Computed values

HSE06 gives the Si_Hf-V_O complex in m-HfO2 (O site type: 3 × Hf at mean 2.08 Å, spin polarization 1 μB at q = +1 and 0 μB at q = 0, metastable minimum used for q = 0) (remark: one charge is never the lowest (negative U); the host also self-traps holes; such values missed their lab check) a free-to-bound emission linewidth at 0 K (hole capture in charge state 0) of 0.61 eV. r2SCAN+rVV10 predicts that C-alloyed SrZrO3 perovskite with 1 C on the Zr sublattice per 8 formula units (fully relaxed, space group P1) (remark: not checked against measurements) has a maximum atomic displacement of O relative to its ideal position of 0.77 Å.